DFT results

* Ag2InTe3 (space group Cc), (11-1) surface: r2SCAN+rVV10 surface energy σ 0.40 J/m²
* Hg2ZnS3 (space group Cc), (010) surface: r2SCAN+rVV10 surface energy σ 0.45 J/m²
* perovskite neodymium chromite, (111) surface: r2SCAN+U (remark: may be polar) surface energy σ 1.94 J/m²
* MoO(PO4) (space group Cc), (11-1) surface: r2SCAN+U surface energy σ 1.17 J/m²
* cubic Mo2VTi (space group Fm-3m), (210) surface: r2SCAN meta-GGA surface energy σ 2.62 J/m²
* Nb2W3Mo4 (space group P-3m1), (10-13) surface: r2SCAN meta-GGA surface energy σ 3.10 J/m²
* Ca8Mn3N8 (space group C2/m), (11-1) surface: r2SCAN meta-GGA surface energy σ 0.94 J/m²
* V2As4O15 (space group P21), (10-2) surface: r2SCAN meta-GGA surface energy σ 0.43 J/m²
* monoclinic Ga7Pd4La3 (space group C2/m), (100) surface: r2SCAN meta-GGA surface energy σ 1.08 J/m²
* triclinic In6Bi17LuO36 (space group P1), (01-1) surface: r2SCAN meta-GGA surface energy σ 0.46 J/m²
* NbIrZn (space group P-62m), (30-32) surface: r2SCAN meta-GGA surface energy σ 2.17 J/m²
* cubic Rh2MnO4 (space group Fd-3m), (310) surface: r2SCAN+U+rVV10 surface energy σ 2.05 J/m²
* orthorhombic barium monoaluminate (space group P212121), (101) surface: r2SCAN meta-GGA surface energy σ 1.35 J/m²
* triclinic Al8In3MnSb12 (space group P1), (231) surface: r2SCAN+rVV10 surface energy σ 0.70 J/m²
* MgCr2Se4 (space group Fd-3m), (100) surface: r2SCAN meta-GGA (remark: may be polar) surface energy σ 0.73 J/m²
* orthorhombic CoTmGe (space group Pnma), (101) surface: r2SCAN meta-GGA surface energy σ 1.26 J/m²